Crystal, Space group, Case, Theory, Result
yttrium orthotantalate, "Cmc21, no. 36", -, DFT (PBEsol), static k value 29
Be2Au, Fd-3m, on the lattice of Be2Cu, HISS+SOC, calculated energy band gap 0.0 eV